crystal & symmetry & case & method & calculated minimum direct energy gap [eV] \\
\hline
Cu₂ZrS₃ & C2/m, monoclinic & (001)-oriented surface, 6.4 Å thick & HSE & 1.432 \\
SrWO₄ & P2/c, monoclinic & - & MVS & 4.159 \\
Ra₂CaSeO₆ & Fm3̄m, cubic & (110)-oriented surface, 11.7 Å thick & HSE & 3.092 \\
CdZn₃Se₂Te₂ & R3m, rhombohedral & (112̄0)-oriented surface, 6.3 Å thick & HSE & 2.543 \\
Be₂Zn₃Se₅ & R3m, rhombohedral & (112̄0)-oriented surface, 3.8 Å thick & vdW-DF2 & 2.587 \\
Hg₃S₂Se & P3m1, trigonal & (112̄0)-oriented surface, 4.2 Å thick & r²SCAN & 1.425 \\
GaNbO₄ & I4₁md, tetragonal & (110)-oriented surface, 7.0 Å thick & HSE & 4.622 \\
CsHO & Pnma, orthorhombic & (100)-oriented surface, 8.8 Å thick & HISS & 4.677 \\